DFT results

Compound & Case & Method & Remark & Result \\
\hline
surface reaction SiF3_ads → SiF2_ads + F_ads on single-crystal Mo(321) & - & harmonic transition-state theory on RPBE//rev-vdW-DF2 & - & log10 of the forward rate constant in s⁻¹ at 200 °C 11.2; log10 of the forward rate constant in s⁻¹ at 300 °C 11.6; log10 of the forward rate constant in s⁻¹ at 400 °C 11.8; log10 of the reverse rate constant in s⁻¹ at 300 °C, per site at unit coverages 4.7 \\
reaction Ru(dmpd)* + H* → Ru* + Hdmpd* on Ru(0001) & Hdmpd: 2,4-dimethyl-1,3-pentadiene, dmpd: 2,4-dimethylpentadienyl & harmonic transition-state theory on optB88-vdW//rev-vdW-DF2 & the same calculation in rev-vdW-DF2 missed its lab check on barriers; the saddle is only one stage's, and another may be higher; DFT didn't follow the whole path & log10 k_fwd (s⁻¹ per site, unit coverages) at 200 °C -1.3; log10 k_fwd (s⁻¹ per site, unit coverages) at 300 °C 1.1; log10 k_fwd (s⁻¹ per site, unit coverages) at 400 °C 2.8; log10 of the reverse rate constant in s⁻¹ at 300 °C, per site at unit coverages 3.7 \\